## TaRhPt2 [Pmmn]
GGA-PBE results
magnetic moment: 0.0 μB per atom

## KCaBr3 [Cmcm]
r2SCAN+rVV10 results
lowest optical vibration: 43 cm⁻¹
highest vibration at Γ, with the longitudinal shift: 254 cm⁻¹
total width of the hyperbolic ranges: 117 cm⁻¹

## antiperovskite Sc3TlC
r²SCAN results
magnetic moment: 0.0 μB per atom

## Ba7NiGe [P-6m2]
r²SCAN results
volume: 52 Å³ per atom

## RuOsO2Br4 [C2/m]
r²SCAN results
least plasma energy over polarisations: 0.20 eV
share of sunlight that a flat surface absorbs: 56 %
plasmonic quality −ε1/ε2 at 633 nm: 0.00
reflectance at 633 nm: 45 %
transmittance of daylight through a film 10 nm thick: 74 %

## CaBiS2I [C2/m]
an optimally tuned hybrid (PBE-based) results
tuned share of exact exchange at short range: 45.3 %
spread of the Wannier function that it's tuned on: 2.94 Å²

## Li2Zr5Se8 [C2/m]
r²SCAN results
density: 5.77 g/cm³
energy above competing phases: 64 meV/atom
cohesive energy: 4.97 eV/atom
states at Fermi level: 0.49 per eV per atom

## ordered CaHf0.5Ti0.5N2 [Pmm2]
r2SCAN+rVV10 with independent particles and HSE06's gap results
electronic permittivity by independent particles: 6.30
spread of the onset of absorption between polarisations: 1.19 eV
limiting solar efficiency of a film 500 nm thick: 18.7 %
absorption coefficient at 589 nm: 0.00 per μm

## LuInF6 [Fm-3m], gap: HSE06, wavelength: 300, thickness: 500
an independent-particle absorption spectrum (r2SCAN, shifted to HSE06's gap) results
calculated height of the onset of absorption above the band gap: 0.21 eV
refractive index at 300 nm: 1.40
birefringence at 300 nm: 0.000

## Rb3BN2 [C2/c], gap: HSE06
the Bethe-Salpeter equation (on r2SCAN's bands) results
binding energy of the lowest singlet exciton by the Bethe-Salpeter equation: 0.529 eV
height of the lowest singlet exciton above the lowest triplet: 92.6 meV

## ScIr2Si2 [I4/mmm]
r²SCAN results
volume: 16 Å³ per atom

## Sr3WO6 [P21/c]
DD-r2SCANH with spin-orbit coupling results
excess of the least direct gap over the band gap by DD-r2SCANH: 0.19 eV

## Mg3CuIn2 [P4/mmm]
r²SCAN results
calculated band gap: 0.0 eV

## Sb4AsF15 [Ama2]
r2SCAN, an upper bound results
depth of the polar well: 41.8 meV per atom
barrier to reversing the polarisation: 41.8 meV per atom

## MoGeSi [I4mm]
r²SCAN results
formation energy: -0.3 eV per atom

## Rb2HfF6 [P-3m1]
HSE results
calculated band gap: 9.5 eV

## NbP2 [C2/m]
r²SCAN results
density: 5.33 g/cm³
energy above competing phases: -26 meV/atom
cohesive energy: 5.17 eV/atom
states at Fermi level: 0.04 per eV per atom
lab value: density = 5.392 g/cm³ (X-ray)

## HfTiN2 [I41/amd]
r²SCAN results
density: 9.91 g/cm³
cohesive energy: 7.05 eV/atom
states at Fermi level: 0.381 per eV per atom

## cubic Mg2Ge
r2SCAN with independent particles and G0W0's gap, at 1064 nm results
birefringence at 1064 nm, if that lies below the direct gap: 0.000
refractive index at 1064 nm, if that lies below the direct gap: 3.74

## Li2GeWO6 [P312]
r²SCAN results
volume: 9 Å³ per atom

## PbFCl-type BiOBr
r2SCAN+D4 results
electron effective mass: 0.37 electron masses

## Li3NbO4 [I-43m]
HSE results
formation energy: -2.5 eV per atom

## SrAg5 [P6/mmm]
r²SCAN results
highest vibration at Γ, without the longitudinal shift: 183 cm⁻¹
lowest optical vibration: 49 cm⁻¹
frequency of Sr in step with its own copies: 87 cm⁻¹

## Ti2In5 [Cmmm]
r²SCAN results
largest atomic moment: 0.78 μB
magnetisation: 0.00 T
size of the spin polarisation at Fermi level: 0.0 %
lead of parallel spins over the best other order: -16.9 meV per magnetic atom